Calculated properties

crystal	symmetry	case	functional	remark	mass enhancement of the quasiparticles
ScCo2Sn	P4/mmm	-	PBEsol+DMFT	doubtful: the result may owe much to the strain of another method's geometry	1.679
Ba4CuAgAu2O8	I4/mmm	-	PBEsol+DMFT	-	1.015
CrMnAl(100) slab	I4mm	film thickness 5.7 Å	PBEsol+DMFT	-	1.907
Ti2Cr2C3	C2/m	(001) surface, 4.8 Å film	PBEsol+DMFT	-	1.396
VSnS2Se2	P2/m	2D form, 2-layer	PBEsol+DMFT	doubtful: the cells may differ in a second way, such as a distortion that only some of them made, so their differences needn't come from the stated change	1.704
SrLaCo(100) slab	Cmcm	film thickness 5.9 Å	PBEsol+DMFT	doubtful: a label or description may not fit the structure that was computed	1.394
Ti3In(110) slab	Fm-3m	film thickness 9.3 Å	PBEsol+DMFT	doubtful: the cells may differ in a second way, such as a distortion that only some of them made, so their differences needn't come from the stated change	1.531